Simulation summary

With HSE06, we obtain for Ca4SnAs7 [Cm] (remark: doubtful) a mixing energy relative to CaSn2 and CaAs2 in the Cmcm structure of 8.334 meV/atom.